Task: estimate the transition-state theory on ωB97M-V//r²SCAN+rVV10 result for the reaction Ru(tmm)(CO)3 → Ru(tmm)(CO)2* + CO (Ru(tmm)(CO)3 = tricarbonyl(trimethylenemethane)ruthenium) at a full inhibitor layer of HCOOH (bound by HCOOH + OH* → CHO2* + H2O; 4.1 per nm²) on a-SiO2 slab with 4.1 surface OH per nm² (10 Pa gas pressure, 1.45 nm² cell) (remark: not checked against measurements; an unconfirmed saddle; one patch of a glass that a learned potential made; the slab has a lower form; with estimated vibrations).
Answer: Arrhenius activation energy of the reaction from the adsorbed state (250 °C) 1.56 eV, log10 of the rate constant of the reaction from the adsorbed state in s⁻¹ (250 °C) -3.1, log10 of the reverse rate constant in s⁻¹ (250 °C) 10.6 and log10 of the reaction probability per collision (250 °C) -16.3